First-principles data

- CoNiAl2 (P4/mmm): SevenNet-0 (machine-learned potential) lowest optical phonon at the zone centre (negative if imaginary) 103.2 cm⁻¹
- AuAsCO (P21/m): rVV10 lowest optical phonon at the zone centre (negative if imaginary) 34.41 cm⁻¹
- Sc2N (P63mc): PET-OMat-S (machine-learned potential) lowest optical phonon at the zone centre (negative if imaginary) 48.37 cm⁻¹
- InGaSbAs (Pm): DFT-r2SCAN lowest optical phonon at the zone centre (negative if imaginary) 35.94 cm⁻¹
- Sb₄Se₄TeS (No. 10), (001) in-plane biaxial strain of -0.5%: MACE-MPA-0+D3(BJ) (machine-learned potential) lowest optical phonon at the zone centre (negative if imaginary) 44.15 cm⁻¹
- Sr₂CuO₃ (No. 71), -1% uniaxial deformation along [001]: DFT-HSE06 lowest optical phonon at the zone centre (negative if imaginary) 118.8 cm⁻¹
- HgB₂C₈P₈ (No. 164): rVV10 lowest optical phonon at the zone centre (negative if imaginary) -50.61 cm⁻¹
- LaCuN (No. 129): PET-MAD-S 1.6 (machine-learned potential) lowest optical phonon at the zone centre (negative if imaginary) -25.58 cm⁻¹
- In₅AlN₃P₃ (No. 156), shear strain of +3.6% between the [0001] and [11̄00] directions: PET-OMat-S (machine-learned potential) lowest optical phonon at the zone centre (negative if imaginary) 34.18 cm⁻¹
- GeSi₄ (No. 119): DFT (LDA) lowest optical phonon at the zone centre (negative if imaginary) 85.75 cm⁻¹
- SnGeSi₆ (No. 6), shear strain of +0.75% between the [100] and [001] directions: DFT-PBEsol lowest optical phonon at the zone centre (negative if imaginary) 43.34 cm⁻¹
- IrNiCu (No. 107), under 2.5 GPa pressure: DFT-PBEsol lowest optical phonon at the zone centre (negative if imaginary) 146.4 cm⁻¹
- Ge5Si3 (Cm), -1% biaxial strain in the (010) plane: DFT-r2SCAN lowest optical phonon at the zone centre (negative if imaginary) 74.19 cm⁻¹
- bcc SF₆, under 2 GPa pressure: MACE-MPA-0+D3(BJ) (machine-learned potential) lowest optical phonon at the zone centre (negative if imaginary) -57.90 cm⁻¹
- Mg₂STe (No. 156), (0001) plane strained biaxially by +2.25%, remaining dimensions unchanged: DFT-HSE06 lowest optical phonon at the zone centre (negative if imaginary) 69.85 cm⁻¹
- K₂LiIrCl₆ (No. 87): DFT-HSE06 lowest optical phonon at the zone centre (negative if imaginary) -83.26 cm⁻¹